[HSE] In7N2P3As2 (space group Cm): E_f = -0.11 eV atom⁻¹
[TM] ScPtAgIn (space group F-43m) (remark: doubtful: it includes the strain energy of another functional's geometry): E_f = -0.65 eV atom⁻¹
[GGA-PBEsol] Y2PdGa (space group P4/mmm): E_f = -0.75 eV atom⁻¹
[GGA-PBEsol] CoLaGe2 (space group Cmcm): E_f = -0.74 eV atom⁻¹
[GGA-PBEsol] IrCs2Cl4I2 (space group I4/mmm) (remark: doubtful): E_f = -1.17 eV atom⁻¹
[r²SCAN] Sn3InAg2Zr2 (space group Fmmm): E_f = -0.25 eV atom⁻¹
[AM05] Al6Ni3Co2Ru (space group P2/m) (remark: doubtful: it includes the strain energy of another functional's geometry): E_f = -0.66 eV atom⁻¹
[SevenNet-0 (machine-learned potential)] PdErAsP (space group P4/nmm): E_f = -0.99 eV atom⁻¹